When interstitial H in Sc2O2S (P63/mmc) (in the growth that favours it most) is calculated with r2SCAN with HSE06 band edges, the formation energy E_f of the defect with charge +1 for a Fermi level at the top of the valence band is 0.34 eV and the formation energy E_f of the defect with charge -1 for a Fermi level at the top of the valence band is 3.72 eV.